Computed values

Calculations on the (120) Au3 K1 Mg2 surface (Cmcm) with r2SCAN meta-GGA yield a surface energy per unit area of 0.65 J m⁻².